{"formula": "orthorhombic CaCs2ClI3", "sg": "Immm, #71", "xc": "HSE06 hybrid DFT", "theoretical band gap [eV]": 5.1}
{"formula": "tetragonal Co4LaCaP4", "sg": "P4/mmm, #123", "case": "(101) surface plane, 10.6 Å film", "xc": "r2SCAN meta-GGA", "theoretical band gap [eV]": 0.0}
{"formula": "Li2MgI4", "sg": "Cmmm", "case": "Te substituting for I (5-fold site), 1 in 16", "xc": "DFT (PBEsol)", "total magnetization of the cell [Bohr magnetons]": 1, "maximum site-projected spin moment [Bohr magnetons]": 0.415}
{"formula": "BaPbRu2O6", "sg": "P3m1", "xc": "SG4", "remark": "doubtful: the cell and its end members may not have kept one structure", "excess enthalpy over a mechanical mixture of P63mc BaRuO3 and P63mc PbRuO3 [meV/atom]": 5.648}
{"formula": "cubic MoNaF6", "sg": "Fm-3m, #225", "case": "(001) surface plane, 12.5 Å film", "xc": "SCAN+rVV10", "net magnetization [Bohr magnetons per atom]": 0.1}
{"formula": "tetragonal ZnRu2Y3", "sg": "P4/mmm, #123", "case": "(110) surface plane, 9.6 Å film", "xc": "DFT (PBEsol)", "remark": "doubtful", "DOS within ~0.2 eV of E_F [states/eV per atom]": 0.782}
{"formula": "tetragonal ordered Zr0.5Ti0.5N", "sg": "I41/amd, #141", "case": "neutral nitrogen vacancy (VN), 32-atom cell", "xc": "HSE06 hybrid DFT", "DOS within ~0.4 eV of E_F [states/eV per atom]": 0.337}
{"formula": "tetragonal Rh3Ti2Y", "sg": "P4/mmm, #123", "case": "(110) surface plane, 8.7 Å film", "xc": "MACE-MPA-0 (machine-learned potential)", "surface formation energy [J/m^2]": 1.3}